Formula	Symmetry	Case	Functional	Result
Mg3BN3	P4/mmm	Lu substituting for Mg (4-fold site), 1 in 12	HSE06 hybrid DFT	calculated widest gap near the Fermi level 0.718 eV; calculated gap between filled and empty levels 0.000 eV
Ga₂Ni₂Ca	P4/nmm	-	DFT (PBEsol)	density of states within about 0.2 eV of the Fermi level 0.612 states/eV per atom; shear modulus (Hill average) 23.24 GPa; Young's modulus (Hill average) 64.62 GPa; elastic constant C11 141.2 GPa; elastic constant C12 54.36 GPa; elastic constant C13 93.84 GPa